{"formula": "V2B3", "sg": "Cmcm", "xc": "r2SCAN+D3(BJ)", "near-Fermi-level density of states (DOS, window half-width ≈ 0.2 eV) [states/eV per atom]": 0.369}
{"formula": "Pb2CsFrF6", "sg": "Fm-3m", "case": "ε_biax = -2.4% in the (111) plane, all other strains zero", "xc": "HSE06", "calculated lowest direct band-gap energy E_dir [eV]": 3.653, "E_strain [meV per atom]": 8.119, "mean in-plane normal stress in the tension-positive convention [GPa]": -2.464}
{"formula": "Sn2Nb3S5Se5", "sg": "P3m1", "xc": "rVV10", "mean atomic volume [Å³ per atom]": 22.9}
{"formula": "AgY2Cd", "sg": "P4/mmm", "case": "(001) in-plane biaxial strain of +2.4%", "xc": "HSE06", "remark": "without LO-TO splitting", "top zone-centre optical mode [cm⁻¹]": 147}
{"formula": "Bi4PtPd3Gd4", "sg": "P-43m", "xc": "TASK", "net spin moment [Bohr magnetons per atom]": 2.33}
{"formula": "AlCu2W", "sg": "P4/mmm", "xc": "PBEsol+SOC", "near-Fermi-level density of states (DOS, window half-width ≈ 0.2 eV) [states/eV per atom]": 0.260, "avg. Fermi velocity vF [10⁵ m/s]": 6.482}
{"formula": "Na2GeClBr3", "sg": "Immm", "xc": "HSE06", "mean atomic volume [Å³ per atom]": 30.9}
{"formula": "Ru5Nb", "sg": "P-62m", "xc": "PET-OMAD-S (machine-learned potential)", "bulk modulus [GPa]": 285}